With HSE06, we obtain for chalcopyrite silver indium ditelluride (uniaxial [110] strain of +2.25%) a calculated band gap of 0.95 eV. When unstrained AgInTe2 (chalcopyrite, I-42d) is measured, the band gap is 0.96 eV.
Calculations on the hafnium vanadium nitride HfV₂N (No. 129) with vdW-DF-cx yield a density of states within about 0.2 eV of the Fermi energy of 0.837 states/eV per atom.
Calculations on Ca₂H₂O₂ClBr (No. 156) with OFR2 yield an electron band mass of 0.40 mₑ.
Calculations on BePbN2 (I-42d) with PBEsol (remark: doubtful: the gap is so narrow that the bands may be inverted) yield a mh* (harmonic average over directions) of 0.128 mₑ.
With PBEsol, we obtain for the sodium cadmium gallium oxide NaCd₂GaO₄ (No. 121) a formation energy from the elements of -1.45 eV/atom.
Calculations on wurtzite zinc monoselenide with HSE06 yield a calculated band gap of 2.46 eV. In experiments on it, the band gap is 2.8 eV (wurtzite).
With revTPSS, we obtain for the barium palladium hydride BaPdH₆ (No. 166) an electron band mass of 0.39 mₑ.
Calculations on intermetallic MgRuGa (No. 47) (under biaxial strain of +0.8% in the (100) plane) with r²SCAN+rVV10 yield a calculated band gap of 0.00 eV.
Calculations on intermetallic CrFe₄Pd (No. 216) with mBEEF yield a magnetization M of 2.57 μB per atom.
Calculations on In2AlP3 (C2221) with PBEsol yield a V/N of 23.6 Å³ per atom.
With r²SCAN+rVV10, we obtain for Sr₂GaPO₆ (No. 225) (remark: doubtful: it includes the strain energy of another functional's geometry) a formation energy from the elements of -2.69 eV/atom.
Calculations on intermetallic Ta₂CrIr (No. 123) (-3.6% (001) biaxial strain, out-of-plane dimension fixed) with PBEsol (remark: without LO-TO splitting) yield a highest optical phonon frequency at Γ of 302 1/cm.